Computed values

According to DFT (PBE), a (001) film of LiAg2 (about 14 Å thick ({0001} on the underlying hexagonal axes), with Cu for the outermost Ag) has a density of states within about 0.2 eV of the Fermi energy of 0.297 states/eV per atom.

At the DFT (r2SCAN) level, AgInSn(11-20) (P3m1) (6.9 Å film) shows a surface energy σ of 0.4 J/m².

According to PET-MAD-S 1.6 (machine-learned potential), Zr6CN5 (C2/m) has a Hill shear modulus of 143.1 GPa, a Hill-averaged Young's modulus of 350.4 GPa, a frequency of the highest optical mode at Γ in the computed cell of 572.6 cm^-1, a polycrystalline Poisson's ratio ν (Hill average) of 0.225, a longitudinal sound speed in the polycrystalline material of 7.548 km s⁻¹ and a transverse elastic wave velocity in the polycrystal of 4.498 km s⁻¹.

According to MACE-MPA-0 (machine-learned potential), the point defect Si_W⁰ (site 2 of 2) in WSiC2 (P3m1) (under -0.5% of biaxial strain in the (0001) plane (on the ordered crystal's own axes), 32-atom cell, from the pure elements) has a formation energy of -0.1 eV.